Simulation summary

HfTiRh2 intermetallic (Cmcm) by r2SCAN meta-GGA -> interband ε2 (3 eV) 13, interband ε2 (5 eV) 14
Sr3Mg4Ge4 (Immm) by r2SCAN meta-GGA -> nearest neighbours (Ge–Ge) 2.66 Å, nearest neighbours (Mg–Ge) 2.79 Å, nearest neighbours (Sr–Ge) 3.23 Å
C10H11NO4 (P-1) by r²SCAN+rVV10 -> distance to the next valence band 0.00 eV
barium uranium neptunium sulfide Ba2UNpS6 (P21/c) by r²SCAN+rVV10 -> formation energy -2.14 eV/atom